Computed values

compound	space group	case	theory	remark	result
TiIrCo2	P4/mmm	-	DFT (r2SCAN)	-	density of states within about 0.2 eV of the Fermi level 0.947 states/eV per atom; mean Fermi velocity 3.243 10⁵ m/s
PbSiF6 (lead fluosilicate)	R-3, #148	+1% biaxial strain in the (10-10) plane, other dimensions held	DFT (LDA)	doubtful	hole mass (harmonic mean over directions) 4.899 m_e
Zn2InAl3O8 (zinc indium aluminum oxide)	Cm, #8	-4.5% biaxial strain in the (100) plane	DFT-PBE	-	volume 10.2 Å³ per atom
NaLiTa2O6	R3	-	DFT-PBE	-	mean electron mass 0.90 electron masses
rhombohedral aluminium carbide	-	+1.6% biaxial strain in the (0001) plane, other dimensions held	DFT-PBE	doubtful	mean electron mass 0.35 electron masses
thortveitite-type magnesium diarsenate	C2/m, #12	-	DFT-PBEsol	-	mean distance from the As site to its 4 nearest neighbours 1.709 Å
Ga3PSb2	Imm2	-3.6% biaxial strain in the (010) plane, other dimensions held	r²SCAN+rVV10	-	calculated band gap 0.41 eV
ordered Sc0.6Al0.4N	I4/mmm, #139	-	DFT-PBEsol	-	energy of formation -1.73 eV per atom
CsLaSn2O6	I-42m	-	SevenNet-l3i5 (machine-learned potential)	without LO-TO splitting	top optical phonon 621 cm⁻¹
Pb3S2Se	P-3m1, #164	+1.5% uniaxial strain along [11-20]	DFT-PBEsol	-	volume 26.7 Å³ per atom
ZnTiCl6 (zinc titanium chloride)	R-3, #148	-	DFT (LDA)	-	hole mass (harmonic mean over directions) 0.871 m_e
NaY2FeO6	R-3	-1.5% uniaxial strain along [0001]	PBEsol+U	-	calculated band gap 1.18 eV